DFT results

Formula  Symmetry  System  Theory  Transition level ε(+1/−1) measured from the VBM [eV]  Transition level ε(+1/−1) measured down from the CBM [eV]
orthorhombic Ba2SiO4  Pnma  interstitial H  DD-RSH-CAM  5.60  2.61